crystal; space group; theory; ΔHf [eV atom⁻¹]; experiment
tetragonal S1 Zn1; P4_2/mnm, No. 136; HSE06; -0.90; S1 Zn1 (β, F-43m): formation enthalpy -203 kJ/mol
SrCoGaO6; P312; r2SCAN; -1.43; -